Q: What does DFT-r2SCAN give for a statistically disordered mixed crystal of Cr₂Ga₀.₇₅Al₀.₂₅C in P6₃/mmc, #194?
A: The ΔH_mix is 10.4 meV per atom, the mixing enthalpy interaction parameter is 0.221 eV per shared site, the net spin magnetization is 0.00 Bohr magnetons per atom, the mass density is 6.14 g/cc and the (V − V_Vegard)/V_Vegard is 1.1 %.

Q: What does r2SCAN+rVV10 give for a statistically disordered mixed crystal of Sn₀.₂₅Cd₀.₇₅Se in P6₃mc, #186 (remark: The cell didn't keep the structure that is given, since its atoms moved up to 1.1 Å from their sites, so its values are those of a distorted form)?
A: The ΔH_mix is 24.7 meV per atom, the mixing enthalpy interaction parameter is 0.264 eV per shared site, the mass density is 5.56 g/cc and the (V − V_Vegard)/V_Vegard is -3.0 %.

Q: What does DFT-r2SCAN give for a statistically disordered mixed crystal of Ga₀.₂₅In₀.₇₅N in P6₃mc, #186?
A: The ΔH_mix is 31.4 meV per atom, the mixing enthalpy interaction parameter is 0.335 eV per shared site, the mass density is 6.76 g/cc and the (V − V_Vegard)/V_Vegard is -0.1 %.

Task: estimate the DFT-r2SCAN result for a statistically disordered mixed crystal of Cu₃AsS₃.₅₈₃Se₀.₄₁₇ in I4̄2m, #121.
Answer: ΔH_mix 3.0 meV per atom, mixing enthalpy interaction parameter 0.064 eV per shared site, mass density 4.65 g/cc and (V − V_Vegard)/V_Vegard 0.0 %

Task: estimate the r2SCAN+rVV10 result for a statistically disordered mixed crystal of Cu₀.₂₆₇Pb₀.₇₃₃S in Fm3̄m, #225 (remark: The cell didn't keep the structure that is given, since its atoms moved up to 1.3 Å from their sites, so its values are those of a distorted form).
Answer: ΔH_mix 90.3 meV per atom, mixing enthalpy interaction parameter 0.924 eV per shared site, mass density 7.02 g/cc and (V − V_Vegard)/V_Vegard 5.8 %

Q: What does r2SCAN+U give for a statistically disordered mixed crystal of CaAl₀.₂₅V₁.₇₅O₄ in P2₁/c, #14?
A: The ΔH_mix is 4.8 meV per atom, the mixing enthalpy interaction parameter is 0.155 eV per shared site, the mass density is 4.54 g/cc and the (V − V_Vegard)/V_Vegard is 0.1 %.

Q: What does DFT-r2SCAN give for a statistically disordered mixed crystal of ScAs₀.₅S₀.₅ in Fm3̄m, #225?
A: The ΔH_mix is -20.3 meV per atom, the mixing enthalpy interaction parameter is -0.163 eV per shared site, the mass density is 4.27 g/cc and the (V − V_Vegard)/V_Vegard is 0.4 %.

Q: What does DFT-r2SCAN give for a statistically disordered mixed crystal of Sc₅Ge₀.₇₅Sn₂.₂₅ in P6₃/mcm, #193?
A: The ΔH_mix is 13.4 meV per atom, the mixing enthalpy interaction parameter is 0.190 eV per shared site, the mass density is 5.02 g/cc and the (V − V_Vegard)/V_Vegard is 0.2 %.